DFT results

| Formula | Symmetry | Case | Method | Remark | Surface energy [J/m2] | experiment |
|---|---|---|---|---|---|---|
| WTiN2 | P-3m1 | (10-10) surface, 9.9 Å film | GGA-PBE | - | 1.13 | - |
| fcc copper(110) slab | - | 5.0 Å film | WC | doubtful: it includes the strain energy of another functional's geometry | 1.86 | Cu (Fm-3m): mean surface energy = 1.75 J/m² (in ultra high vacuum or helium) |
| MoIr3 | Pm-3m | (111) surface, 11.1 Å film | GGA-PBE | doubtful: it includes the strain energy of another functional's geometry | 2.26 | - |
| KMo3S3(0001) slab | P63/m, #176 | 8.8 Å film | PET-OMAD-S (machine-learned potential) | - | 0.93 | - |
| CuAl3(111) slab | Pm-3m, #221 | 6.7 Å film | GGA-PBEsol | - | 0.90 | - |
| Sr2AgO4 | I4/mmm | (001) surface, 6.2 Å film | MACE-MPA-0 (machine-learned potential) | - | 0.62 | - |
| CaBeZnGe2(100) slab | P4/nmm, #129 | 8.1 Å film | PET-MAD-S 1.6 (machine-learned potential) | - | 0.92 | - |
| niningerite (magnesium sulphide) | - | (001) surface, 12.9 Å film | LDA | doubtful: it includes the strain energy of another functional's geometry | 0.69 | - |